Q: What does PET-MAD-S 1.6 (machine-learned potential) give for VW2Ge2Si4(0 1 0) (space group Fmmm) (15.9 Å thick)?
A: The surface energy is 1.82 J/m².

Task: estimate the MACE-MPA-0 (machine-learned potential) result for intermetallic Ag3Pd(1 1 1) (space group Pm-3m) (4.7 Å thick).
Answer: surface energy 0.84 J/m²

Task: estimate the DFT-PBEsol result for the (0001) surface of C40 NbSi2 (space group P6222) (10.9 Å film).
Answer: surface energy 2.54 J/m²

Task: estimate the DFT-PBEsol result for L10 PtFe(1 1 0) (3.8 Å thick).
Answer: surface energy 2.45 J/m²

Q: What does DFT-PBE give for the (0 1 0) surface plane of Ag3O4 (silver(II,III) oxide) (space group P21/c) (4.6 Å thick) (remark: doubtful: it includes the strain energy of another functional's geometry)?
A: The surface energy is 0.87 J/m².

Q: What does DFT-PBE give for the (1 0 0) surface plane of CeFeSi (cerium iron silicide) (space group P4/nmm) (4.0 Å thick)?
A: The surface energy is 1.29 J/m².

Task: estimate the DFT (LDA) result for ordered Sn0.5Ge0.5O2(0 1 0) (space group Cmmm) (16.4 Å thick) (remark: doubtful: it includes the strain energy of another functional's geometry).
Answer: surface energy 1.39 J/m²

Task: estimate the DFT-PBE result for the (110) surface of Co2AgCu (space group P4mm) (7.6 Å film).
Answer: surface energy 1.46 J/m²

Task: estimate the DFT-PBEsol result for the (1 0 0) surface plane of LiGaS2 (lithium gallium sulfide) (space group Pmn21) (17.1 Å thick).
Answer: surface energy 0.39 J/m²

Q: What does DFT-PBE give for the (11-20) surface plane of ZrWC2 (zirconium tungsten carbide) (space group P-6m2) (9.3 Å thick) (remark: doubtful: it includes the strain energy of another functional's geometry)?
A: The surface energy is 3.23 J/m².

Task: estimate the DFT-PBEsol result for the (1 0 0) surface plane of Sc5AlN6 (scandium aluminum nitride) (space group C2/m) (19.9 Å thick).
Answer: surface energy 1.23 J/m²

Q: What does revPBE give for WC-type niobium mononitride(11-20) (8.9 Å thick) (remark: doubtful: it includes the strain energy of another functional's geometry)?
A: The surface energy is 2.85 J/m².